Calculated properties

We ran r2SCAN on Fe3NiAl4 [Pmma] and found that its density is 5.67 g/cm³, its energy above competing phases is 39 meV/atom, its cohesive energy is 4.45 eV/atom and its states at Fermi level is 0.27 per eV per atom.
When CuSiO3 (copper(II) metasilicate) [C2/m] is calculated with r2SCAN+U+rVV10, the density is 3.34 g/cm³ and the energy above competing phases is 73 meV/atom.